| Formula | Case | Theory | Remark | Result |
|---|---|---|---|---|
| clean Al(110) + 4.4 Cl/nm² | recoil ejection of Cl from the surface, kick along the outward normal to the Cl atom, which has 1 Cl-Al bond to the surface and is outermost, 0.90 nm² cell at 0 K, one trajectory after a recoil of 4.973 eV | r2SCAN molecular dynamics | - | force pulling the Cl atom back toward the surface at 10.17 fs 2.20 eV/Å; force pulling the Cl atom back toward the surface at 22.26 fs 1.90 eV/Å; force pulling the Cl atom back toward the surface at 36.47 fs 1.43 eV/Å; force pulling the Cl atom back toward the surface at 50.37 fs 1.10 eV/Å; force pulling the Cl atom back toward the surface at 70.02 fs 0.76 eV/Å; force pulling the Cl atom back toward the surface at 92.87 fs 0.42 eV/Å |
| initially bare W(110), then modified (added Cl: 14.2 per nm²) | recoil ejection of Cl from the surface, kick along the outward normal to the Cl atom, which has 1 Cl-W bond to the surface and is outermost, 0.85 nm² cell at 0 K, one trajectory after a recoil of 4.749 eV | r2SCAN molecular dynamics | - | force pulling the Cl atom back toward the surface at 10.28 fs 2.22 eV/Å; force pulling the Cl atom back toward the surface at 22.55 fs 2.28 eV/Å; force pulling the Cl atom back toward the surface at 37.29 fs 1.64 eV/Å; force pulling the Cl atom back toward the surface at 55.07 fs 0.94 eV/Å; force pulling the Cl atom back toward the surface at 75.74 fs 0.50 eV/Å; force pulling the Cl atom back toward the surface at 102.5 fs 0.20 eV/Å |
| initially bare amorphous InGaZnO4, then with 6.0 HCl per nm² added | recoil ejection of Cl from the surface, kick along the outward normal to the Cl atom, which has 1 Cl-Zn bond to the surface and lies 0.59 Å below the highest atom, 1.16 nm² cell at 0 K, one trajectory after a recoil of 5.093 eV | r2SCAN molecular dynamics | a learned potential made the glass | force pulling the Cl atom back toward the surface at 10.3 fs 1.53 eV/Å; force pulling the Cl atom back toward the surface at 20.8 fs 1.88 eV/Å; force pulling the Cl atom back toward the surface at 32.8 fs 1.70 eV/Å; force pulling the Cl atom back toward the surface at 46.3 fs 1.36 eV/Å; force pulling the Cl atom back toward the surface at 62.8 fs 0.97 eV/Å; force pulling the Cl atom back toward the surface at 80.8 fs 0.56 eV/Å |